First-principles data

At the r2SCAN level, tetragonal In2Ir4SrGe4 (I-42m, #121) shows an elastic constant C11 of 261 GPa, an elastic constant C12 of 59.5 GPa, an elastic constant C13 of 107 GPa, an elastic constant C33 of 243 GPa, an elastic constant C44 of 99.9 GPa and an elastic constant C66 of 67.8 GPa. At the r2SCAN level, tetragonal Pt3DyB (P4mm, #99) shows an imaginary dielectric function ε_2 (interband only) at 0.5 eV of 12, an imaginary dielectric function ε_2 (interband only) at 0.75 eV of 27, an imaginary dielectric function ε_2 (interband only) at 1 eV of 30, an imaginary dielectric function ε_2 (interband only) at 1.25 eV of 30, an imaginary dielectric function ε_2 (interband only) at 1.5 eV of 33 and an imaginary dielectric function ε_2 (interband only) at 2 eV of 35. According to r²SCAN+rVV10, C12H28O4P2PtS4 (P-1) has an EFG tensor eigenvalue V_zz for P of 1.70 ×10²¹ V/m² and a P-site field-gradient asymmetry parameter of 0.94. According to r2SCAN, triclinic ordered Zr0.5Ti0.5O2 (P1, #1) has a number of 4d electrons per zirconium atom in filled states of 1.7, a normalized first moment of the occupied Zr 4d projected density of states about the VBM of -3.26 eV, a number of 3d electrons per titanium atom in filled states of 1.9, a normalized first moment of the occupied Ti 3d projected density of states about the VBM of -3.18 eV, a number of 2p electrons per oxygen atom in filled states of 4.9 and a normalized first moment of the occupied O 2p projected density of states about the VBM of -2.33 eV. According to r²SCAN+U, monoclinic Mn3Tl2O8 (C2/m, #12) has a magnetic moment per atom of 0.00 Bohr magnetons per atom. According to HSE06, hexagonal AcSeF (P63/mmc, #194) has a calculated band gap E_g of 3.01 eV. At the r2SCAN level, ScNiPb (P-62m) shows a colour parameter L* of 77, a CIELAB a* of -1, a b* of -4 and a CIE 1976 a,b chroma of 4. According to r²SCAN+rVV10, tetragonal TlCs2I5 (I4mm, #107) has an effective hole mass parallel to the ab plane of 0.85 m0 and a c-axis hole mass m_h,c of 6.5 m0.